Calculated properties

Q: What does DFT (r2SCAN) give for magnesium indium ruthenium oxide (Mg2InRuO6) in #146?
A: The stabilisation energy of spiral magnetic order with respect to the lowest-energy collinear order is 0.8 meV per magnetic atom, the spin-spiral rotation angle per unit length is 247 ° per nm and the spin-spiral wavelength λ is 15 Å.

Task: estimate the DFT (r2SCAN) result for cobalt germanide (Co3Ge) in #194.
Answer: heat of formation 0.07 eV atom⁻¹